DFT results

fluorine–technetium neutral-atom pair in isolation, lowest electronic state found, head-on collision, by centre-of-mass energy / scalar-relativistic MP2 (remark: not checked against measurements) / r_min at 1 eV: 1.430 Å / r_min at 3 eV: 1.378 Å / r_min at 10 eV: 1.250 Å / r_min at 30 eV: 1.071 Å / r_min at 100 eV: 0.848 Å / r_min at 300 eV: 0.657 Å
chlorine–iodine neutral-atom pair in isolation, lowest electronic state found, head-on collision, by centre-of-mass energy / scalar-relativistic Hartree-Fock (remark: not checked against measurements) / r_min at 1000 eV: 0.594 Å / r_min at 3000 eV: 0.3986 Å